When Bi₂Ca₂Sr₂O (space group I4/mmm, #139) is calculated with DFT (r2SCAN), the G is 32 GPa and the elastic modulus is 78 GPa.

We ran r²SCAN+rVV10 on BiScB₂O₆ (space group R-3, #148) and found that its G is 64 GPa and its elastic modulus is 169 GPa.

When MoAl4 (space group Cm) is calculated with DFT (PBEsol), the G is 78 GPa and the elastic modulus is 192 GPa.

We ran r²SCAN+rVV10 on ordered Ge₀.₁₂₅Si₀.₈₇₅ (space group P-43m, #215) and found that its G is 67 GPa and its elastic modulus is 163 GPa.

When NbTiSbO₆ (space group Cc, #9) is calculated with DFT (r2SCAN), the G is 62 GPa and the elastic modulus is 157 GPa.

We ran DFT (r2SCAN) on Cu₂Pd₃La₂ (space group Cmcm, #63) and found that its G is 19 GPa and its elastic modulus is 54 GPa.

When In₃Ca₄Li (space group Im-3m, #229) is calculated with DFT (r2SCAN), the G is 25 GPa and the elastic modulus is 60 GPa.

When α-bismuth tantalate is calculated with r²SCAN+rVV10, the G is 48 GPa and the elastic modulus is 125 GPa.

When gamma-Sr₂GeSe₄ is calculated with DFT (r2SCAN), the G is 16 GPa and the elastic modulus is 41 GPa.

When SnZnLi₂Se₄ (space group Pc, #7) is calculated with DFT (r2SCAN), the G is 16 GPa and the elastic modulus is 42 GPa.

When Sn₆NiEr₂ (space group Cmmm, #65) is calculated with DFT (r2SCAN), the G is 45 GPa and the elastic modulus is 111 GPa.

We ran DFT (r2SCAN) on CuGeON (space group Pmc21) and found that its G is 48 GPa and its elastic modulus is 119 GPa.

We ran r²SCAN+D4 on α-Bi₂O₅Se and found that its G is 25 GPa and its elastic modulus is 64 GPa.

We ran DFT (r2SCAN) on La2WO6 (space group Pmn21) and found that its G is 49 GPa and its elastic modulus is 131 GPa.

We ran DFT (r2SCAN) on Mg₁₂La (space group I4/mmm, #139) and found that its G is 32 GPa and its elastic modulus is 75 GPa.

We ran DFT (r2SCAN) on CsSb₂F₇ (space group C2/c, #15) and found that its G is 10 GPa and its elastic modulus is 25 GPa.

When Heusler Co2HfSn (space group Fm-3m) is calculated with DFT (r2SCAN), the G is 93 GPa and the elastic modulus is 236 GPa.

When RuAsTe (space group P2₁/c, #14) is calculated with DFT (r2SCAN), the G is 93 GPa and the elastic modulus is 225 GPa.

We ran r²SCAN+rVV10 on Bi₂FeLu₆ (space group P-62m, #189) and found that its G is 43 GPa and its elastic modulus is 106 GPa.

When Y₂SrSi₃O₁₀ (space group P-1, #2) is calculated with r²SCAN+rVV10, the G is 50 GPa and the elastic modulus is 126 GPa.

When MnMgTe₂ (space group R-3m, #166) is calculated with DFT (r2SCAN), the G is 33 GPa and the elastic modulus is 83 GPa.

We ran DFT (r2SCAN) on La₂SiP (space group Cmcm, #63) and found that its G is 40 GPa and its elastic modulus is 101 GPa.

When scheelite-type silver perrhenate is calculated with r²SCAN+rVV10, the G is 16 GPa and the elastic modulus is 44 GPa.

When Ni₇P₆O₂₄ (space group P-1, #2) is calculated with r²SCAN+U, the G is 50 GPa and the elastic modulus is 130 GPa.

We ran r²SCAN+rVV10 on Ag₂SbTe₃ (space group Immm, #71) and found that its G is 23 GPa and its elastic modulus is 62 GPa.

When LaCrO4Cl (space group P21/c) is calculated with r²SCAN+U, the G is 19 GPa and the elastic modulus is 50 GPa.

When VNiTe₂ (space group Pmna, #53) is calculated with r²SCAN+rVV10, the G is 18 GPa and the elastic modulus is 46 GPa.

When ScGaN2 (space group Pmc21) is calculated with DFT (r2SCAN), the G is 55 GPa and the elastic modulus is 148 GPa.

When CuS2 (space group Pnnm) is calculated with DFT (r2SCAN), the G is 35 GPa and the elastic modulus is 92 GPa.

We ran r²SCAN+rVV10 on A15 AuTi₃ and found that its G is 79 GPa and its elastic modulus is 202 GPa.

We ran DFT (r2SCAN) on RhNdGe₃ (space group I4mm, #107) and found that its G is 48 GPa and its elastic modulus is 124 GPa.

We ran DFT (r2SCAN) on A15 AuZr₃ and found that its G is 56 GPa and its elastic modulus is 145 GPa.